DFT results

At the r2SCAN level, Sr2OTe (P4/nmm) shows a volume of 27.4 A^3/atom. At the PET-OMat-S (machine-learned potential) level, Ti3TaCo4Al4 (Pmm2) ((001) biaxial strain, ε = -0.5%) shows a volume of 13.9 A^3/atom.